BaGe7P12(10-11) (R-3) (terminated by a half-occupied layer of Ba over Ge, from the bulk band edges) was studied in DFT (r2SCAN), where its CBM depth below vacuum equals 3.2 eV. BrRe3S4(001) (P2_1/c) (terminated by S over ReS2, from the bulk band edges) was studied in DFT (r2SCAN), where its CBM depth below vacuum equals 4.2 eV. Within hybrid DFT (HSE06), HLiO4S(011) (P2_1/c) (terminated by HO over O, from the bulk band edges) is found to have a CBM depth below vacuum of 0.9 eV. BaCdFSb(101) (P4/nmm) (terminated by Ba over CdF, from the bulk band edges) was studied in hybrid DFT (HSE06), where its CBM depth below vacuum equals 1.9 eV. CuC4N2H4Cl2(100) (C2/m) (terminated by 2 H over Cl, from the bulk band edges) was studied in hybrid DFT (HSE06), where its CBM depth below vacuum equals 3.9 eV. Within DFT (r2SCAN), the (110) surface of HfW2O8 (P213) (ending in O (out of Hf2W2O5) over O, W, O, O, 2 O, O, Hf2W2O4 (out of Hf2W2O5) and O, from the bulk band edges) is found to have a CBM depth below vacuum of 4.8 eV. Within hybrid DFT (HSE06), the (210) surface of In3GaSb4 (P-43m) (ending in half a plane of InGa over Sb, from the bulk band edges) is found to have a CBM depth below vacuum of 4.2 eV. Within hybrid DFT (HSE06), Li3PS4(110) (Pmn2_1) (terminated by Li over S, Li and S, from the bulk band edges) is found to have a CBM depth below vacuum of 2.6 eV.